{"compound": "InGaZnO4 in the amorphous phase", "system": "O atom (bonded to 1 Ga and 2 Zn; to 2 Ga and 2 Zn without the defect; 3.06 Å from the defect) at an O vacancy (charge +2; the missing O was bonded to 1 Ga and 3 Zn; nearest metals Zn at 2.1 Å, Zn at 2.6 Å, Zn at 2.7 Å, Ga at 2.9 Å and In at 3.5 Å)", "method": "DFT-r2SCAN", "remark": "not checked against measurements; a learned potential made the glass; without the cell's charged background, about 0.2 eV higher per unit of positive charge; with the core hole its sign may differ", "ΔE_B(O 1s, initial state) with respect to the pristine-film O average [eV]": -0.34, "O 1s binding energy shift in the initial-state approximation, relative to the same atom without the defect [eV]": -0.51}